V2Ru4ZnSi (P4/mmm), 1 + 1 superlattice | PET-OMat-S (machine-learned potential) | volume per atom: 13.3 Å³/atom
MnFeCo2Si2 (Pmc2_1), m/n superlattice, m = 1, n = 1 | r²SCAN | density of states N(E) averaged over approximately EF ± 0.4 eV: 0.472 states/eV per atom | spin polarization near the Fermi level: -46.32 % | maximum local spin moment: 3.366 Bohr magnetons
AlGaSnBi2 (P4/mmm), 2 + 2 superlattice | PET-OMAD-S (machine-learned potential) | B0: 52 GPa
MgMnW2O8 (P2), m/n superlattice, m = 1, n = 1 | PBEsol (remark: not the ground state; doubtful) | conduction-band effective mass: 1.94 m0
Ru2BiSb (P2_1/c), m/n superlattice, m = 2, n = 2 | r²SCAN | density of states N(E) averaged over approximately EF ± 0.4 eV: 0.786 states/eV per atom
TaNbRu2Co2Al2 (P-4m2), m/n superlattice, m = 1, n = 1 | LDA+SOC | density of states N(E) averaged over approximately EF ± 0.4 eV: 0.753 states/eV per atom | maximum local spin moment: 0.568 Bohr magnetons | magnitude of the largest atomic orbital magnetic moment: 0.023 Bohr magnetons
Cu2C2N2SeS (Pc), m/n superlattice, m = 2, n = 2 | HSE06 | density: 3.142 g/cm³ | average nearest-neighbour interatomic distance: 1.496 Å | unit-cell parameter a: 5.994 Å | lattice constant b: 8.010 Å | c: 6.919 Å | β angle of the conventional unit cell: 112.5 deg
MoWB (P4/mbm), m/n superlattice, m = 1, n = 1 | HSE06 | volume per atom: 12.1 Å³/atom
Al2S2Te (I4_1md) | AM05 | formation enthalpy: -0.87 eV atom⁻¹
HfTiC (R-3m), m/n superlattice, m = 2, n = 2 | PET-OMAD-S (machine-learned potential) | GH: 57.88 GPa | polycrystalline Young's modulus (Hill): 150.7 GPa | VRH Poisson's ratio: 0.302 | polycrystalline longitudinal sound velocity: 4.755 km/s | polycrystalline transverse sound velocity: 2.535 km/s | Debye temperature from elastic wave velocities: 344.6 K
MnPtNi6 (P4/mmm), m/n superlattice, m = 2, n = 2 | PBEsol (remark: doubtful) | MCA energy (positive for easy-axis anisotropy): -0.040 meV atom⁻¹ | Ku: -0.570 MJ/m³
NaLiTa2O6 (R3), 1 + 1 superlattice | HSE06 | density: 7.149 g/cm³ | average nearest-neighbour interatomic distance: 1.978 Å | unit-cell parameter a: 5.342 Å | c: 13.75 Å | mean interatomic distance between lithium and its 6 nearest neighbouring atoms: 2.222 Å | mean interatomic distance between sodium and its 6 nearest neighbouring atoms: 2.420 Å